Simulation summary

compound  system  method  remark  log10 of the net turnover frequency in s⁻¹ at 150 °C, neglecting competing reactions  log10 of the net turnover frequency in s⁻¹ at 250 °C, neglecting competing reactions  log10 of the net turnover frequency in s⁻¹ at 350 °C, neglecting competing reactions
amorphous HfO₂ with 6.7 OH per 100 Å² of surface  reaction O-H* + ZrCl4 → O-ZrCl3* + HCl at a full inhibitor layer of (dimethylamino)trimethylsilane (bound by SiMe3(NMe2) + H* → SiC3H9* + C2H7N; 2.5 per nm²), supercell area 1.19 nm², p_gas = 10 Pa  transition-state theory on optB88-vdW//r2SCAN+rVV10  not checked against measurements; one patch of a glass that a learned potential made; with estimated vibrations  1.8  1.1  0.6